Computed values

Q: What does DLPNO-CCSD(T)/CBS//B3LYP-D4 plus ωB97M-V/SMD solvation with no outer waters and a literature proton hydration energy give for the aqueous equilibrium [ZrF3(OH)(H2O)4] ⇌ [ZrF3(OH)2(H2O)]⁻ + 2 H2O + H⁺ (remark: the same calculation in ωB97M-V/SMD missed its lab check; the method's mean absolute error on like measurements is 4.4 log units)?
A: The pKa at 25 °C is 0.8.

Task: estimate the r2SCAN+rVV10 result for an isolated slab with 4 metal-atom layers built from bulk ferroelectric Pca21 Hf₀.₅Zr₀.₅O₂ in the (111) orientation ((1×2) slab polarized along c, alternating planes of hafnium and zirconium, 1 O²⁻ per 91 Å² cell taken from the negative face and placed on the positive face) (remark: not checked against measurements).
Answer: mean bond length in cation layer 1 (counted from the polarization's positive face) 2.105 Å, mean bond length in cation layer 2 (counted from the polarization's positive face) 2.137 Å, mean bond length in cation layer 3 (counted from the polarization's positive face) 2.138 Å and mean bond length in cation layer 4 (counted from the polarization's positive face) 2.113 Å

Task: estimate the LC-ωPBE-D3(BJ)/SMD//B3LYP-D4 with no outer waters result for the aqueous conversion of [Cu(C2H2N3)(H2O)] (linear, singlet, ligand bound by 1 ring N) to [Cu(C2H3N3)(OH)] (linear, singlet, ligand bound by 1 ring N, protonated at ring N) (balanced by liquid water; ligand, in any protonation state: 1,2,3-triazole) (remark: not checked against measurements).
Answer: standard Gibbs energy change at 25 °C 0.8 kJ/mol

Q: What does vdW-DF2 give for SiF₂ on H-covered Ru(0001) (θ_H = 1 ML, fcc hollows) (adsorbed without dissociation, 0.99/nm²) (remark: not checked against measurements; a bond of the surface opens)?
A: The adsorption energy (negative if bound) is -1.22 eV.